First-principles data

According to SevenNet-l3i5 (machine-learned potential), TaTi2Ni3Al18 in C2 (remark: doubtful: it relaxed to a cell whose proportions differ from the given one's by over 8%) has a formation energy from the elements of -0.31 eV atom⁻¹.
According to TM, MnCrAl2B2 in C2/m has a density of states N(E) averaged over approximately E_F ± 0.4 eV of 0.534 states/eV per atom.
According to HSE, Sc5TiAs6 in C2/m has a calculated electronic band gap of 0.00 eV.
According to vdW-DF3-opt2, a (100)-cut slab of palladium tetrafluoride (roughly 12 Å in thickness, outermost F sites occupied by Cl) has an electron affinity (EA) of 8.04 eV.
At the r2SCAN+SOC level, the (11-20) surface of BaPtGa2 in R-3m (8.6 Å film) shows a surface energy of 0.86 J/m^2.
At the optPBE-vdW level, Ge at the As position in ordered In0.75Al0.25As0.25Sb0.75 in Amm2 (1 out of 4) shows a ΔE_sub of 0.93 eV.
According to GGA-PBEsol, RuGeSi (001) in P4/nmm (slab thickness = 16.1 Å) has an electron work function of 4.77 eV.
At the optB88-vdW level, the (010) surface of Y2IrGe in P21/m (8.2 Å film) shows a density of states N(E) averaged over approximately E_F ± 0.2 eV of 0.815 states/eV per atom.